First-principles data

AgAlSiTe2Se2 (C2); WC (remark: doubtful: it includes the strain energy of another functional's geometry); formation energy referenced to the I-4 phases of AgAlSiTe4 and AgAlSiSe4 13.38 meV/atom